Computed values

Ti(HBr)NBr2 on N/Ti-terminated TiN(100) was studied in rev-vdW-DF2 (remark: a bond is so stretched that an adsorbate may be little more than its pieces; some starts fell apart, so it may be short-lived), where its net Bader charge of the adsorbate equals -0.78 e, its Δφ on adsorption at 1.07 nm² per adsorbate equals 0.90 eV and its wavenumber of the stiffest harmonic adsorbate mode equals 1585 cm⁻¹.
Within r2SCAN+rVV10, Br adsorbed on clean Cu(111), coverage 9.1 nm⁻² (surface area of 0.66 nm² per cell) (remark: a rebuilt layer, which a real surface needn't reach) is found to have a broken back-bond count per simulation cell of 8.
Within PBE0-D3(BJ)//ωB97X-D3(BJ), Ru(OAc)⁻ formation through loss of neutral OAc in DEA to gaseous Ru(OAc)2 (remark: not checked against measurements) is found to have an Eth (thermochemical, 0 K) of 3.44 eV.
Within DFT-r2SCAN, Al substituting for Sc at the coincidence interface of Al3Sc(111) with Ta-terminated WC-type TaN(0001) (one antisite atom per 0.87 nm², matched at 1:4 surface cells, rotated by 0°, TaN strained by -1.6% and -1.6%) (remark: this method missed its lab check; an idealized interface, with no sites tried inside the TaN; the host has moments that may be an artifact; the conductor would break within itself first) is found to have a Rice–Wang strengthening energy per antisite atom on the Al3Sc fracture surface (positive if strengthening, negative if embrittling) of 0.05 eV and an areal change in work of separation, antisite atom on the Al3Sc fracture surface of 0.01 J/m2.